DFT results

| Crystal | Symmetry | Case | Functional | Remark | Surface energy σ [J/m^2] |
|---|---|---|---|---|---|
| Li₃Ag₂ | P4/mmm, #123 | (110) surface plane, 8.9-Å-thick slab | PBE+D4 | doubtful: it includes the strain energy of another functional's geometry | 0.8 |